1. CaRu₂SiP (I4mm): DFT (PBEsol) resistivity times mean free path, ρλ (in the basal plane) 15.69 10⁻¹⁶ Ω m², resistivity times mean free path, ρλ (along c) 11.16 10⁻¹⁶ Ω m², Poisson's ratio (Hill average) 0.244, longitudinal speed of sound in a polycrystal 6.310 km/s, transverse speed of sound in a polycrystal 3.672 km/s, elastic Debye temperature 481.1 K
2. Rb₂CrF₅ (P4/mmm), biaxial ε_∥ = +3%, (001) plane: HSE06 hybrid DFT highest zone-centre vibration of the computed cell 613.5 cm⁻¹, largest spin moment on one atom 2.567 μB, energy relative to the unstrained cell 4.509 meV/atom, mean in-plane stress, positive in tension 1.167 GPa
3. Sc₂AlInO₆ (P2₁/c): DFT (PBEsol) static dielectric constant 29.7
4. Cs₂AgAuTiS₄ (C222): rVV10 formation energy -1.09 eV per atom
5. Sr₄BrCl₇ (Pm): r2SCAN meta-GGA volume 31.0 Å³ per atom
6. W₂Co₃Al (Cmmm): DFT (PBEsol) density of states within about 0.2 eV of the Fermi level 0.740 states/eV per atom
7. Hf4InGeN2 (P-6m2), on the lattice of Hf4InSnN2: HSEsol calculated band gap 0.00 eV
8. CaPtAs2O8 (C2/m), +2% biaxial strain in the (001) plane: r2SCAN meta-GGA energy relative to the unstrained cell 4.004 meV/atom, mean in-plane stress, positive in tension 2.464 GPa